{"formula": "W3B2", "sg": "P4/mbm", "xc": "LDA", "formation enthalpy [eV per atom]": -0.3}
{"formula": "HfTa2W3N3", "sg": "Pmmn", "case": "neutral Ta vacancy (V_Ta), μ_Ta at the Ta-rich limit", "xc": "r2SCAN", "defect formation energy [eV]": 3.0}